First-principles data

Task: estimate the Boltzmann equation in PBEsol result for orthorhombic YCrB4 [#55] (temperature: 300) (remark: without scattering by spins).
Answer: mean lattice thermal conductivity at 300 K by the Boltzmann equation in PBEsol 57.04 W/(m K), lattice thermal conductivity in its worst direction at 300 K by the Boltzmann equation in PBEsol 53.94 W/(m K) and ratio of the best direction's lattice thermal conductivity to the worst's at 300 K by the Boltzmann equation in PBEsol 1.10